MACE-MPA-0 (machine-learned potential) run on In₂BaSbP in P6₃mc finished: VRH shear modulus G = 19.23 GPa, Hill Young's modulus EH = 49.26 GPa, elastic tensor component C11 = 61.42 GPa, elastic tensor component C12 = 24.29 GPa, elastic tensor component C13 = 27.36 GPa, elastic tensor component C33 = 56.49 GPa
MACE-MPA-0 (machine-learned potential) run on Zr₂NbO₆ in P-3m1 finished: VRH shear modulus G = 86.60 GPa, Hill Young's modulus EH = 232.8 GPa, elastic tensor component C11 = 362.4 GPa, elastic tensor component C12 = 161.5 GPa, elastic tensor component C13 = 219.9 GPa, elastic tensor component C33 = 310.4 GPa
MACE-MPA-0 (machine-learned potential) run on Hg₂SSe in R-3m finished: VRH shear modulus G = 18.20 GPa, Hill Young's modulus EH = 49.58 GPa, elastic tensor component C11 = 83.89 GPa, elastic tensor component C12 = 47.82 GPa, elastic tensor component C13 = 47.06 GPa, elastic tensor component C33 = 87.22 GPa
SevenNet-l3i5 (machine-learned potential) run on paraelectric hexagonal GaYO₃ finished: VRH shear modulus G = 66.09 GPa, Hill Young's modulus EH = 174.6 GPa, elastic tensor component C11 = 227.2 GPa, elastic tensor component C12 = 110.8 GPa, elastic tensor component C13 = 141.4 GPa, elastic tensor component C33 = 226.0 GPa